r2SCAN+rVV10 predicts that a stack of α-In2Se3-type Ga2Se3 (fourfold side up), α-In2Se3-type Ga2Se3 (fourfold side down) and α-In2Se3-type Ga2Se3 (fourfold side up) (bottom to top) in AcBbA BcCaB CbAaC stacking (sites lettered from the bottom, anions in capitals) (remark: not checked against measurements) has an electrostatic potential offset of layer 2 relative to layer 1 (averaged over each layer's atoms, layers labelled from the bottom) of -8.2 mV, an interlayer charge transfer (electrons moving from layer 1 up to layer 2) of 0.60 ×10¹² cm⁻², an electrostatic potential offset of layer 3 relative to layer 2 (averaged over each layer's atoms, layers labelled from the bottom) of 33.9 mV and an interlayer charge transfer (electrons moving from layer 2 up to layer 3) of -0.94 ×10¹² cm⁻².
r2SCAN+rVV10 gives a 5-layer stack of WSe2 in AbA BcB CbC BcB CaC stacking (sites lettered from the bottom, anions in capitals) (remark: not checked against measurements) an electrostatic potential offset of layer 2 relative to layer 1 (averaged over each layer's atoms, layers labelled from the bottom) of -39.4 mV, an interlayer charge transfer (electrons moving from layer 1 up to layer 2) of 1.33 ×10¹² cm⁻², an electrostatic potential offset of layer 3 relative to layer 2 (averaged over each layer's atoms, layers labelled from the bottom) of -0.5 mV, an interlayer charge transfer (electrons moving from layer 2 up to layer 3) of -0.02 ×10¹² cm⁻², an electrostatic potential offset of layer 4 relative to layer 3 (averaged over each layer's atoms, layers labelled from the bottom) of -0.7 mV and an interlayer charge transfer (electrons moving from layer 3 up to layer 4) of -0.01 ×10¹² cm⁻².
HSE06 on r2SCAN+rVV10 geometries predicts that a 5-layer stack of InSe in AbbA BccB CaaC AbbA BccB stacking (sites lettered from the bottom, anions in capitals) (remark: not checked against measurements; rough at this method's coarser settings) has an electrostatic potential offset of layer 2 relative to layer 1 (averaged over each layer's atoms, layers labelled from the bottom) of 14.6 mV, an electrostatic potential offset of layer 3 relative to layer 2 (averaged over each layer's atoms, layers labelled from the bottom) of 1.8 mV, an electrostatic potential offset of layer 4 relative to layer 3 (averaged over each layer's atoms, layers labelled from the bottom) of -0.1 mV and an electrostatic potential offset of layer 5 relative to layer 4 (averaged over each layer's atoms, layers labelled from the bottom) of -13.4 mV.
DFT (LDA) gives an 8-layer stack of H-MoTe2 in AbA BcB CaC AbA BcB CaC AbA BcB stacking (sites lettered from the bottom, anions in capitals) (remark: not checked against measurements) an electrostatic potential offset of layer 2 relative to layer 1 (averaged over each layer's atoms, layers labelled from the bottom) of -54.8 mV, an electrostatic potential offset of layer 3 relative to layer 2 (averaged over each layer's atoms, layers labelled from the bottom) of -69.9 mV, an electrostatic potential offset of layer 4 relative to layer 3 (averaged over each layer's atoms, layers labelled from the bottom) of -70.0 mV, an electrostatic potential offset of layer 5 relative to layer 4 (averaged over each layer's atoms, layers labelled from the bottom) of -70.0 mV, an electrostatic potential offset of layer 6 relative to layer 5 (averaged over each layer's atoms, layers labelled from the bottom) of -70.0 mV and an electrostatic potential offset of layer 7 relative to layer 6 (averaged over each layer's atoms, layers labelled from the bottom) of -70.0 mV.